## m-HfO₂, substitutional Ba on the Hf site complexed with substitutional Ti on the Hf site, charge -2, atom: O with 1 Ti at 1.76 Å, 1 Hf at 2.11 Å and 1 Ba at 2.43 Å, 1.8 Å from the defect
DFT-r2SCAN results
net Bader charge on O in the ground state: -1.17 e
change in O Bader charge relative to the perfect crystal: 0.12 e